| Formula | Space group | Functional | Result |
|---|---|---|---|
| IrRhFe6 | No. 123 | r2SCAN | average partial charge on iron by Bader partitioning 0.33 e; average partial charge on rhodium by Bader partitioning -0.84 e; average partial charge on iridium by Bader partitioning -1.13 e |
| SnCr2MgSe6 | No. 146 | r2SCAN | average partial charge on magnesium by Bader partitioning 1.67 e; average partial charge on chromium by Bader partitioning 1.28 e; average partial charge on tin by Bader partitioning 1.39 e; average partial charge on selenium by Bader partitioning -0.94 e |
| Ir5La7 | No. 12 | r2SCAN | average partial charge on lanthanum by Bader partitioning 1.33 e; average partial charge on iridium by Bader partitioning -1.86 e |
| MgZn2WO6 | R3 | r2SCAN | average partial charge on magnesium by Bader partitioning 1.77 e; average partial charge on zinc by Bader partitioning 1.36 e; average partial charge on tungsten by Bader partitioning 3.16 e; average partial charge on oxygen by Bader partitioning -1.28 e |